{"formula": "VMoAs4", "sg": "Cm", "xc": "r2SCAN", "density of states within about 0.4 eV of the Fermi energy [states/eV per atom]": 0.429}
{"formula": "trigonal AlN2Ti", "sg": "P3m1, No. 156", "xc": "mBEEF", "density of states within about 0.4 eV of the Fermi energy [states/eV per atom]": 0.422}
{"formula": "tetragonal MnMoNbTa (110)", "sg": "P4mm, No. 99", "case": "8.8 Å slab", "xc": "MS0", "remark": "doubtful: the cells may be in different spin or electronic states, so their differences needn't come from the stated change", "density of states within about 0.2 eV of the Fermi energy [states/eV per atom]": 0.811}
{"formula": "trigonal CaCu6Sb4", "sg": "P3, No. 143", "case": "neutral antisite calcium on the antimony sublattice (9-fold site), supercell size: 33 atoms", "xc": "r2SCAN", "mean outward relaxation of the nearest neighbours around the defect [Å]": 0.240, "largest atomic shift in the host crystal [Å]": 0.390}
{"formula": "Pb3O4", "sg": "Pbam", "case": "(100) surface, 10.2 Å film", "xc": "PBEsol", "ionization potential (IP) [eV]": 6.12}
{"formula": "ScHfPt", "sg": "Pnma", "case": "neutral O interstitial, 24-atom cell, from the pure elements", "xc": "HSE06", "remark": "doubtful: it includes the strain energy of another functional's geometry", "E_form [eV]": -3.35}
{"formula": "Fe4Pt5Ni4", "sg": "I4/m", "xc": "PBEsol", "density of states within about 0.4 eV of the Fermi energy [states/eV per atom]": 0.994, "near-EF spin polarization [%]": -40.92, "Voigt–Reuss–Hill shear modulus [GPa]": 84.35, "polycrystalline Young's modulus (Hill) [GPa]": 225.0, "elastic stiffness coefficient c11 [GPa]": 302.5, "elastic stiffness coefficient c12 [GPa]": 188.3}
{"formula": "monoclinic HKO (010)", "sg": "P21/c, No. 14", "case": "7.9 Å slab", "xc": "HSEsol", "calculated Eg [eV]": 4.29}
{"formula": "HfNi7As2", "sg": "I4/mmm", "case": "(100) surface, 5.6 Å film", "xc": "r2SCAN", "density of states within about 0.2 eV of the Fermi energy [states/eV per atom]": 0.667}
{"formula": "brownmillerite-type Al2Ca2O5", "case": "selenium on the oxygen site (site 3 of 3), 1/20 substitution", "xc": "r2SCAN", "substitution energy [eV]": 4.74}
{"formula": "rhombohedral Ga2N3Ti5", "sg": "R-3m, No. 166", "case": "neutral vacancy on the titanium sublattice (site 2 of 3), supercell size: 40 atoms", "xc": "HSE06", "density of states within about 0.4 eV of the Fermi energy [states/eV per atom]": 0.341}
{"formula": "monoclinic Ge2Sn", "sg": "Cm, No. 8", "case": "antimony on the germanium site (site 6 of 8), 1/24 substitution", "xc": "r2SCAN", "unit cell dimension a [Å]": 15.77, "b [Å]": 4.263, "c lattice constant [Å]": 10.08, "avg. dopant–NN distance (4 neighbors) [Å]": 2.699, "relative variation of the volume per atom [%]": 1.676}
{"formula": "tetragonal CrCuO3SSr2 (100)", "sg": "P4/nmm, No. 129", "case": "9.7 Å slab", "xc": "PET-OMat-S (machine-learned potential)", "surface formation energy [J/m²]": 0.84}
{"formula": "hexagonal BaSbTl (10-10)", "sg": "P63mc, No. 186", "case": "12.6 Å slab", "xc": "PBEsol+D3", "remark": "doubtful: it includes the strain energy of another functional's geometry", "surface formation energy [J/m²]": 0.80}
{"formula": "ScRuIn", "sg": "P-62m", "case": "(10-10) surface, 4.4 Å film", "xc": "PBEsol", "density of states within about 0.2 eV of the Fermi energy [states/eV per atom]": 0.681}
{"formula": "rhombohedral Al3Ga2N5", "sg": "R3m, No. 160", "case": "neutral vacancy on the nitrogen sublattice (site 1 of 5), supercell size: 40 atoms", "xc": "PBEsol", "remark": "doubtful", "total magnetization of the cell [μB]": 0.125, "maximum local spin moment [μB]": 0.008}
{"formula": "orthorhombic AgAu", "sg": "Pmma, No. 51", "xc": "r²SCAN+SOC", "density of states within about 0.2 eV of the Fermi energy [states/eV per atom]": 0.255, "Fermi velocity averaged over the Fermi surface [10⁵ m/s]": 12.23}
{"formula": "MgCd3O4", "sg": "Pmmm", "xc": "SevenNet-0 (machine-learned potential)", "Voigt–Reuss–Hill shear modulus [GPa]": 48.93, "polycrystalline Young's modulus (Hill) [GPa]": 131.3, "ν_VRH": 0.342, "polycrystalline P-wave velocity [km s⁻¹]": 5.431, "vt (polycrystal) [km s⁻¹]": 2.661, "Debye temperature from elastic constants [K]": 380.5}
{"formula": "triclinic I2S2Zr", "sg": "P-1, No. 2", "case": "freestanding sheet, 1 monolayer", "xc": "HSE06+D3", "ionization potential (IP) [eV]": 6.73}
{"formula": "monoclinic FeMn2 (100)", "sg": "C2/m, No. 12", "case": "13.0 Å slab", "xc": "MEAM (force field)", "surface formation energy [J/m²]": 1.66}
{"formula": "tetragonal Cd4HgTe5 (100)", "sg": "I-4m2, No. 119", "case": "4.6 Å slab", "xc": "MACE-MPA-0 (machine-learned potential)", "surface formation energy [J/m²]": 0.13}
{"formula": "tetragonal Pt5Rh (110)", "sg": "P4/mmm, No. 123", "case": "5.8 Å slab", "xc": "PBEsol", "WF [eV]": 5.69}
{"formula": "orthorhombic Ba2P", "sg": "Cmce, No. 64", "case": "sulfur on the phosphorus site, 1/8 substitution", "xc": "r2SCAN", "substitution energy [eV]": -1.62}
{"formula": "trigonal In2Sn7 (10-10)", "sg": "P-31m, No. 162", "case": "19.7 Å slab", "xc": "HSE06", "remark": "doubtful: it includes the strain energy of another functional's geometry", "surface formation energy [J/m²]": 0.40}
{"formula": "MgPb3S4", "sg": "C2/m", "case": "Ag substituting for Mg, 1 in 6", "xc": "PET-OMat-S (machine-learned potential)", "substitution energy [eV]": 2.52}
{"formula": "orthorhombic Cd2MgS3", "sg": "Immm, No. 71", "xc": "MACE-MPA-0 (machine-learned potential)", "average volume per atom [Å³/atom]": 19.9}
{"formula": "monoclinic Ag3CuSe8Zn2Zr2", "sg": "C2, No. 5", "xc": "PBEsol", "formation energy per atom [eV per atom]": -0.56}
{"formula": "tetragonal La2MgPd2", "sg": "P4/mbm, No. 127", "case": "neutral helium at an interstitial site, supercell size: 30 atoms, reference: pure elements", "xc": "PBEsol", "E_form [eV]": 1.27}
{"formula": "orthorhombic GeNi5 (100)", "sg": "Cmmm, No. 65", "case": "7.1 Å slab", "xc": "HSE06", "calculated Eg [eV]": 0.00}
{"formula": "monoclinic F8Ge2Zr", "sg": "C2/m, No. 12", "case": "freestanding sheet, layer count 2", "xc": "LDA", "CBM depth below vacuum [eV]": 2.86}
{"formula": "tetragonal Bi6CaLa", "sg": "P4/mmm, No. 123", "case": "silicon on the bismuth site (next to 8 Bi and 4 Ca), 1/24 substitution", "xc": "r2SCAN", "unit cell dimension a [Å]": 4.885, "c lattice constant [Å]": 10.28, "avg. dopant–NN distance (12 neighbors) [Å]": 3.381, "relative variation of the volume per atom [%]": -1.415}
{"formula": "wurtzite AlAs (11-20)", "case": "18.0 Å slab", "xc": "HSE06@PBE", "calculated Eg [eV]": 2.17, "measured": "bulk AlAs (F-43m): band gap = 2.16 eV (approximate)"}